First-principles data

r2SCAN meta-GGA predicts that a nickel-on-silicon substitution (Ni_{Si}) in zinc blende SiC (defect charge of +2) has an interatomic separation r(Ni-C) for the 4 C atoms closest to Ni of 1.91 Å and a radial force constant kr between Ni and each of its 4 nearest C neighbours of 6.7 eV/Å².